| crystal | system | method | remark | result |
|---|---|---|---|---|
| HfCl₄ on W(110) precovered with 0.5 ML O in threefold hollow sites, (2×1) cell | adsorbed without dissociation, 0.88/nm² | r2SCAN+rVV10 | partly dissociated, with a bond stretched by over 18%; at best metastable, as a reacted form is lower in r2SCAN+rVV10 | net Bader charge of the adsorbate -0.02 e; work function shift upon adsorption 0.56 eV |
| HfCp(NMe2)3 adsorbed on amorphous Si3N4 with 4.3 NH2 and 4.3 NH per nm² | adsorbed without dissociation, 0.86/nm² | r2SCAN+rVV10 | one small patch, and a learned potential made the glass; the surface is metastable, as it has a lower form | net Bader charge of the adsorbate 0.00 e; vacuum level shift upon adsorption 0.20 eV |
| aniline adsorbed on amorphous SiO2 with 4.1 OH per nm² | adsorbed without dissociation, 0.69/nm² | r2SCAN+rVV10 | one small patch, and a learned potential made the glass; the surface is metastable, as it has a lower form | net Bader charge of the adsorbate 0.11 e; vacuum level shift upon adsorption -0.01 eV |
| CO(ad) on Ru(0001) precovered with the same species at an areal density of 9.8 nm⁻² | cell cross-section 1.02 nm^2 | rev-vdW-DF2 | - | net Bader charge of the adsorbate -0.35 e; adsorbate-induced work function change 0.12 eV; maximum harmonic vibrational wavenumber of the adsorbate 1774 1/cm |
| HfCl₄ adsorbed on the clean Ir(111) surface | adsorbed without dissociation, 0.98/nm² | r2SCAN+rVV10 | - | net Bader charge of the adsorbate 0.00 e; work function shift upon adsorption -0.03 eV |
| HF/wz-ZnO(101̄0), hydroxylated (terminal OH: 3.0 nm⁻², bridging OH: 3.0 nm⁻², H₂O: 3.0 nm⁻²) | adsorbed without dissociation, 0.75/nm² | r2SCAN+rVV10 | at best metastable, as a reacted form is lower in r2SCAN+rVV10 | net Bader charge of the adsorbate -0.08 e; vacuum level shift upon adsorption 0.44 eV |
| cyclohexene adsorbed on hydroxylated α-Al2O3(0001), with 15.3 bridging OH per nm² | adsorbed without dissociation, 0.73/nm² | r2SCAN+rVV10 | - | net Bader charge of the adsorbate 0.02 e; vacuum level shift upon adsorption 0.09 eV |
| MeSH adsorbed on Mo(110), with half a layer of O in threefold hollows (2×1) | adsorbed without dissociation, 0.89/nm² | r2SCAN+rVV10 | at best metastable, as a reacted form is lower in r2SCAN+rVV10 | net Bader charge of the adsorbate 0.12 e; work function shift upon adsorption -0.82 eV |